Simulation summary

Formula  Space group  Case  Method  Remark  Result
KNaTa₂O₆  P4/mmm  -  rMGGAC  doubtful  hole mass (harmonic mean over directions) 1.536 m_e
NiAs-type NbS  P6₃/mmc  (10-10) face, thickness t = 11.3 Å  DFT-PBEsol  -  surface energy 1.08 J/m2